Simulation summary

compound  system  method  remark  log10 of the rate constant of the reaction from the adsorbed state in s⁻¹ (250 °C)
methylated amorphous SiO2 (a model of SiOCH), with 2.8 Si-CH3 and 1.4 OH per nm²  reaction Hacac → acac* + H* (by O-H scission, opening one of the surface's Si-O bonds; Hacac = acetylacetone (enol)), 1.45 nm² cell, gas at 10 Pa  transition-state theory on rev-vdW-DF2//r2SCAN+rVV10  this method missed its lab check on sticking probabilities; a lower path may exist; one patch of a glass that a learned potential made; the slab may have a lower form; with estimated vibrations  -4.2